## AlSiSe in R-3m
r2SCAN+D4 results
bulk modulus: 36 GPa